Formula & Space group & Case & Functional & Remark & Result \\
\hline
bare TiN(100) & - & reaction Mo(MeCp)(CO)2(NO) → O* + C8H7MoNO2* (Mo(MeCp)(CO)2(NO) = dicarbonyl(methylcyclopentadienyl)(nitrosyl)molybdenum) at a full inhibitor layer of butanethiol (bound by BuSH → C4H9S* + ½ H2; 5.6 per nm²), 1.78 nm² cell, gas at 10 Pa & transition-state theory on r2SCAN+rVV10 & not checked against measurements; a structure isn't fully relaxed; from a constrained structure, not a true saddle; the final products' energy is unknown; the inhibitors move aside, over an unknown barrier; the reference layer relaxed to a lower form; the top may be a constrained point on the way into the layer; with estimated vibrations & log₁₀ of the net reaction rate per surface site (s⁻¹) at 150 °C, side reactions ignored -69.3; log₁₀ of the net reaction rate per surface site (s⁻¹) at 250 °C, side reactions ignored -56.7; log₁₀ of the net reaction rate per surface site (s⁻¹) at 350 °C, side reactions ignored -48.2 \\
LuZn₃ & No. 62 & r²SCAN meta-GGA geometry, axes labelled c, a, b from longest to shortest & DFT-r2SCAN & - & areal ballistic conductance for transport normal to the (111) plane 0.508 ×10¹⁵ S/m² \\
F adatom on Mo(110) & - & - & r2SCAN+rVV10//rev-vdW-DF2 & the same calculation in rev-vdW-DF2 missed its lab check & adsorption energy E_ads (negative = bound) -5.14 eV; formation energy referenced to gas-phase HF and H₂ -1.47 eV \\
Sn_Al at the (101)[010] symmetric tilt grain boundary in θ-CuAl₂ & - & X_Al substitutional at the GB, distance to GB plane 3.5 Å, one X atom per 0.92 nm² & DFT-r2SCAN & not checked against measurements; a lower structure of the clean boundary exists & E_seg vs. substitutional solute in bulk CuAl₂ (E_seg < 0: segregation favored) -0.07 eV \\
Si₀.₅Ge₀.₅(100)(2×1) at 1 ML H coverage (one H on each dimer atom) & - & reaction Ge-H* + SiH2Cl2 → Ge-Cl* + SiH3Cl, simulation cell cross-section 1.22 nm² & optB88-vdW//r2SCAN+rVV10 & r2SCAN+rVV10 missed its lab check on barriers; one random arrangement of the alloy & activation energy from the adsorbed state 1.17 eV; ΔE_TS (vs. separated reactants) 0.78 eV \\
sapphire (alumina) & - & C-O pair (C_Al–Oᵢ), charge +2, C1 symmetry, local vibrational mode: the 3rd highest of 5, shared by the defect's O and C & DFT-r2SCAN & its lab check passed, but had no case like this & harmonic isotopic shift Δν relative to ¹²C on ¹³C labeling of the defect's C atom -20.9 1/cm; harmonic ¹⁶O → ¹⁸O isotope shift for the defect O atom -8.1 1/cm \\
polar o-HfO₂ with 3.12% of the cations replaced by Mg and 1.56% of the O sites left vacant as compensation & - & Hf₃₁MgO₆₃ SQS (one configuration), (111) film, in-plane strain +1% biaxial, single domain, long axis labelled 1, polarization axis labelled 3 with its sense taken from the fluorite parent & DFT (LDA) & not checked against measurements & 33 component of the piezoelectric stress tensor e -1.23 C/m²; 31 component of the piezoelectric stress tensor e -1.33 C/m²; 32 component of the piezoelectric stress tensor e -1.33 C/m²; 15 component of the piezoelectric stress tensor e -0.20 C/m²; 24 component of the piezoelectric stress tensor e 0.70 C/m² \\
hydrogenated amorphous silicon carbonitride (SiCN:H) with 21% H (modelled as Si46N32C26H28) & - & one Ar atom, at one cell's bottleneck, in a ring of 6 Si, 3 C and 3 N atoms, centred 0.64 Å from the nearest atom of the undisturbed glass, closest contact Ar to H 2.30 Å, at the transition state & r2SCAN+rVV10 & the glass is a bond-switching model; bonds of the glass change & Bader charge on Ar -0.08 e; max. glass-atom displacement 1.67 Å; glass strain energy 2.34 eV; residual strain energy after gas removal 1.32 eV \\
gaseous PtBr4 & - & name: platinum tetrabromide & ωB97M-V//ωB97X-D3(BJ) & a ground state's spin is unsure & energy change of the cation on relaxation from the neutral geometry -0.22 eV; anion energy change on optimisation from the neutral molecule's geometry -0.15 eV \\
the gas-phase reaction VOI3 → VOI2 + I & - & - & a collision-limit estimate on ωB97M-V//PBE0-D3(BJ) & not checked against measurements; unsure, as CCSD(T) disagrees & log₁₀ of the upper-bound high-pressure-limit rate coefficient in s⁻¹ at 200 °C 1.3; log₁₀ of the upper-bound high-pressure-limit rate coefficient in s⁻¹ at 300 °C 4.1; log₁₀ of the upper-bound high-pressure-limit rate coefficient in s⁻¹ at 400 °C 6.0 \\
W & Im-3m & P on W's site & DFT-r2SCAN & not checked against measurements & relative formation energy of P (most stable site = 0) 0.00 eV \\
H-capped silicon (100)-(2×1) surface, one H on each atom of the dimers & - & reaction HfCp(OMe)3 → Hf(C5H5)(OMe)2* + OMe* (opening one of the surface's Si-Si bonds; HfCp(OMe)3 = (cyclopentadienyl)trimethoxohafnium), simulation cell cross-section 1.18 nm² & r2SCAN+rVV10 & - & bond distance of the new Hf-Si bond in the final state 2.70 Å; bond distance of the new O-Si bond in the final state 1.68 Å \\
amorphous InGaZnO4 of low density (4.75 g/cm³) & - & O atom (bonded to 2 In and 1 Ga; 3.80 Å from the defect) at interstitial H (charge -1; as a hydroxyl; nearest metals Zn at 2.3 Å, Ga at 2.3 Å, In at 2.6 Å, In at 2.8 Å and In at 2.8 Å) & HSE06 on r2SCAN geometries & such values missed their lab check; a learned potential made the glass; it may ionize in a larger cell; metals trap two of the electrons, and in HSE06 such forms are almost never as stable as charge +1; includes a lasting rearrangement of the glass & ¹⁷O quadrupole coupling C_Q (eQV_zz/h) 4.88 MHz \\
fluorinated monoclinic HfO2(001), with 7.6 bridging F per nm² & - & recoil ejection of Hf from the surface, kick along the outward normal to the Hf atom, which has 4 Hf-O and 2 Hf-F bonds to the surface and lies 1.13 Å below the highest atom, 1.06 nm² cell at 0 K & PBEsol on r2SCAN geometries & not checked against measurements & unrelaxed removal energy of neutral Hf (all atoms fixed) 25.34 eV \\
bare (0001) face of beta-Si₃N₄ & - & C atom (in C5H7O2; bonded to 3 H and C; one of 2 alike) of reacted acetylacetone (enol) (split into C5H7O2 (on N and Si) and H (on N)), surface concentration Γ = 0.67 nm⁻² & r2SCAN ΔSCF on r2SCAN+rVV10 geometries & not checked against measurements; the surface is metastable, as it has a lower form; other products may be lower & C 1s core-level shift with respect to C bound to 3 H and one C in gas-phase acetylacetone, 1.49 Å from its non-hydrogen neighbour -1.13 eV; initial-state part of the C 1s shift (relative to C bonded to 3 H and C in gaseous Hacac, 1.49 Å from its heavy neighbour) 0.10 eV; final-state (screening) part of the C 1s shift (relative to C bonded to 3 H and C in gaseous Hacac, 1.49 Å from its heavy neighbour) -1.23 eV \\
isolated Ir atom on suspended defect-free graphene, strained 2% biaxially in tension & - & at the saddle point for penetration through the sheet & r2SCAN+rVV10 & - & vertical distance from the sheet midplane 0.38 Å; Bader charge of Ir 0.71 e; Hirshfeld moment on Ir 0.11 Bohr magnetons; total magnetic moment 1 Bohr magnetons; nearest-neighbour Ir–C distance 1.92 Å; deformation energy of the sheet 13.56 eV \\
reactant complex of the gas-phase reaction Ru(chd)(CO)2 + Si(NH2)4 → RuH(NHSi(NH2)3)(chd)(CO)2 & - & singlet; second reactant: a molecular model of an amino group; surface modeled: silicon nitride; chd: 1,3-cyclohexadiene & PW6B95-D3(BJ)//ωB97X-D3(BJ) & not checked against measurements & enthalpy change from the free reactants at 298 K -99.1 kJ/mol \\
manganese–xenon neutral-atom pair in isolation & - & lowest electronic state found, relative to the separated-atom limit & scalar-relativistic ωB97M-V & not checked against measurements & pair potential V(r) at r = 0.7 Å 659.5 eV; pair potential V(r) at r = 0.8 Å 413.3 eV; pair potential V(r) at r = 0.9 Å 267.2 eV; pair potential V(r) at r = 1 Å 172.6 eV; pair potential V(r) at r = 1.1 Å 113.1 eV; pair potential V(r) at r = 1.2 Å 76.80 eV \\
amorphous In-Zn oxide (In:Zn = 5:1) & - & In atom (bonded to 6 O at 2.07 to 2.58 Å), defect-free, quenched sample 2 & LAK on r2SCAN geometries & such values missed their lab check, which had only other elements; a learned potential made the glass & ¹¹⁵In quadrupole coupling C_Q (eQV_zz/h) 289 MHz \\
titanium & No. 194 & substitutional Ga on the Ti site at a prismatic ⟨a⟩ edge dislocation, Burgers vector b = 1/3⟨11-20⟩, dislocation line ∥ [0001], glide plane (1-100), defect spacing along the line 9.2 Å & DFT-PBEsol & the same calculation in r2SCAN missed its lab check in other metals & defect–dislocation binding energy, positive for attraction 0.29 eV \\
the gas-phase reaction ZnCpMe → ZnCp + Me & - & - & ωB97M(2)//PBE0-D3(BJ) & the same calculation in ωB97M-V missed its lab check & bond-breaking enthalpy at 298 K 305.5 kJ/mol \\
the gas-phase reaction Al(CH3CH(CH2)CH3)2(N(CH3)2) → Al(CH3CH(CH2)CH2)(CH3CH(CH2)CH3) + HN(CH3)2 & - & - & ωB97M-V//PBE0-D3(BJ) & this method missed its lab check on main-group barriers; the saddle lies below the separated products & enthalpy of activation at 298 K for a single step 165.7 kJ/mol \\
4H-silicon carbide & - & Nb atom occupying a Si lattice site (NbSi), quasi-cubic Si site, spin moment 0 μB in charge state +1 and 1 μB in charge state 0 & HISS & this method missed its lab check & charge-state transition level (0/+1) referenced to the VBM 2.28 eV; donor ionization energy (0/+1) 1.40 eV \\
copper & No. 225 & substitutional Al-F pair (both on Cu sites), 108 atoms in the defect-free supercell & DFT-r2SCAN & this method missed its lab check on indium's pairs in Cu and Ag & binding energy (most stable structure identified, positive for attraction and negative for repulsion) 0.453 eV \\